First-principles data

LC-ωPBE run on near-interface trivalent germanium (two Ge back bonds, one O back bond), HfO2 on Ge(001), 0.4 Å into the Ge from interface 2, the lower (001) face of Ge against HfO2, total charge 0, reaction: Ge• + H2O → Ge-OH + H (remark: one path at one site in one model; the released atom ends up bonded, not free; may include a change elsewhere in the stack; more than one step, with one saddle converged; not checked against measurements) finished: energy of the transition state relative to the neutral dangling bond alone and H2O in the gas = 0.88 eV